DFT results

CsCl-type RuAl / DFT-r2SCAN / N(E) within ~0.4 eV of EF 0.702 states/eV per atom / free-carrier plasma energy averaged over all directions 8.036 eV / orientation-averaged ρλ product 5.543 10⁻¹⁶ Ω m²
MgPb3S4 (magnesium lead sulfide) in #221 / PW91 / N(E) within ~0.4 eV of EF 0.030 states/eV per atom
bcc V / DFT-PBE / N(E) within ~0.4 eV of EF 1.557 states/eV per atom
Al in #166 / DFT-r2SCAN / N(E) within ~0.4 eV of EF 0.203 states/eV per atom
SrCaFe4As4 (strontium calcium iron arsenide) in #65 / DFT-PBEsol / N(E) within ~0.4 eV of EF 0.665 states/eV per atom / G_Hill 59.78 GPa / VRH-averaged elastic modulus E 146.8 GPa / max. Γ phonon freq. (computed cell) 329.2 1/cm / excess enthalpy over a mechanical mixture of I4/mmm SrFe2As2 and I4/mmm CaFe2As2 9.311 meV atom⁻¹ / Hill-averaged Poisson ratio 0.228
V3Cr in Fm-3m / DFT-PBEsol / N(E) within ~0.4 eV of EF 1.259 states/eV per atom / max. Γ phonon freq. (computed cell) 297.7 1/cm
rocksalt NbC in #225 / DFT-PBE (remark: doubtful) / N(E) within ~0.4 eV of EF 0.370 states/eV per atom
intermetallic TaW in #221 / DFT-PBE / N(E) within ~0.4 eV of EF 0.717 states/eV per atom / ΔE_mix vs. Im-3m W and Im-3m Ta -95.50 meV atom⁻¹
Ta2MoB6 in R-3m / DFT-PBEsol / N(E) within ~0.4 eV of EF 0.387 states/eV per atom / G_Hill 194.2 GPa / VRH-averaged elastic modulus E 483.8 GPa / max. Γ phonon freq. (computed cell) 849.4 1/cm / Hill-averaged Poisson ratio 0.245 / longitudinal wave velocity of the polycrystalline aggregate 7.291 km/s
intermetallic IrPd3 in #221 / PW91 / N(E) within ~0.4 eV of EF 1.415 states/eV per atom
fcc Pt / DFT-PBE / N(E) within ~0.4 eV of EF 1.559 states/eV per atom
W in Im-3m / DFT-PBEsol / N(E) within ~0.4 eV of EF 0.481 states/eV per atom / G_Hill 157.2 GPa / VRH-averaged elastic modulus E 406.3 GPa / C11 548.4 GPa / C12 214.9 GPa / C44 151.1 GPa; vs expt.: shear modulus 148 GPa (approximate, sample dependent), Young's modulus 410 GPa (bcc), C11 501 GPa (cubic, single crystal, 293 K), C12 204.5 GPa (single crystal, 298 K), C44 151 GPa (bcc, single crystal, 298 K)
CsCl-type CoAl / DFT-PBEsol / N(E) within ~0.4 eV of EF 0.424 states/eV per atom / free-carrier plasma energy averaged over all directions 4.040 eV / orientation-averaged ρλ product 16.93 10⁻¹⁶ Ω m²
LaSnPb2 in P4/mmm / DFT-PBEsol (remark: doubtful) / N(E) within ~0.4 eV of EF 0.561 states/eV per atom
D022 TaAl3 / DFT-r2SCAN / N(E) within ~0.4 eV of EF 0.161 states/eV per atom
intermetallic InSn3 in #139 / RPBE (remark: doubtful: the k-mesh, or the interpolation on it, may be too coarse) / N(E) within ~0.4 eV of EF 0.478 states/eV per atom
HfGeS in #129 / DFT (LDA) (remark: doubtful) / N(E) within ~0.4 eV of EF 0.122 states/eV per atom
intermetallic Mg5Cd in #189 / DFT-PBEsol / N(E) within ~0.4 eV of EF 0.341 states/eV per atom / max. Γ phonon freq. (computed cell) 255.4 1/cm / ΔE_mix vs. P63/mmc Cd and P63/mmc Mg -48.10 meV atom⁻¹
intermetallic Mg4Tl3Ag in #229 / DFT (LDA) / N(E) within ~0.4 eV of EF 0.353 states/eV per atom
ordered Ta0.5Nb0.5Al3 in #65 / WC / N(E) within ~0.4 eV of EF 0.167 states/eV per atom
fcc Ir in #225 / DFT (LDA) / N(E) within ~0.4 eV of EF 0.916 states/eV per atom / G_Hill 251.3 GPa / VRH-averaged elastic modulus E 625.1 GPa / C11 674.1 GPa / C12 273.2 GPa / C44 292.2 GPa; vs expt.: shear modulus 210 GPa (fcc, 298 K, annealed), Young's modulus 538 GPa (293 K), C11 580 GPa (single crystal, 300 K), C12 242 GPa (fcc, 298 K), C44 256 GPa (single crystal, 300 K)
body-centered cubic Mo / DFT-PBE / N(E) within ~0.4 eV of EF 0.662 states/eV per atom
intermetallic CoRuAl2 in #123 / DFT-PBE (remark: doubtful) / N(E) within ~0.4 eV of EF 0.550 states/eV per atom
face-centered cubic Pb / LAK / N(E) within ~0.4 eV of EF 0.474 states/eV per atom
SrCaPd4P4 (strontium calcium palladium phosphide) in #65 / AM05 / N(E) within ~0.4 eV of EF 0.368 states/eV per atom / excess enthalpy over a mechanical mixture of I4/mmm SrPd2P2 and I4/mmm CaPd2P2 3.261 meV atom⁻¹
ordered Zn0.5Cd0.5O in #123 / DFT-PBE (remark: doubtful) / N(E) within ~0.4 eV of EF 0.043 states/eV per atom
rocksalt HfN / WC / N(E) within ~0.4 eV of EF 0.304 states/eV per atom
intermetallic V3W in #225 / PW91 / N(E) within ~0.4 eV of EF 1.310 states/eV per atom / ΔE_mix vs. Im-3m V and Im-3m W -44.11 meV atom⁻¹
intermetallic RhPt in #123 / BLYP / N(E) within ~0.4 eV of EF 1.816 states/eV per atom / ΔE_mix vs. Fm-3m Pt and Fm-3m Rh -7.835 meV atom⁻¹
Sc2NiPd in Fm-3m / DFT-PBEsol / N(E) within ~0.4 eV of EF 0.704 states/eV per atom / G_Hill 44.69 GPa / VRH-averaged elastic modulus E 119.5 GPa / max. Γ phonon freq. (computed cell) 255.4 1/cm / excess enthalpy over a mechanical mixture of Pm-3m ScNi and Pm-3m ScPd 18.38 meV atom⁻¹ / Hill-averaged Poisson ratio 0.337
osbornite (TiN) / DFT-r2SCAN / N(E) within ~0.4 eV of EF 0.392 states/eV per atom
Sc4SN3 in #221 / DFT-PBE / N(E) within ~0.4 eV of EF 0.156 states/eV per atom / G_Hill 122.8 GPa / VRH-averaged elastic modulus E 294.3 GPa / max. Γ phonon freq. (computed cell) 550.0 1/cm / excess enthalpy over a mechanical mixture of Fm-3m ScS and Fm-3m ScN 235.3 meV atom⁻¹ / Hill-averaged Poisson ratio 0.199